Task: estimate the r2SCAN with semicore states result for an O atom (bonded to 4 In at 2.05 to 2.29 Å) in InGaZnO4 quenched into the amorphous state at 3 K ps⁻¹ (defect-free, melt-quenched sample 4) (remark: such values missed their lab check; a learned potential made the glass).
Answer: oxygen-17 quadrupolar coupling C_Q -1.57 MHz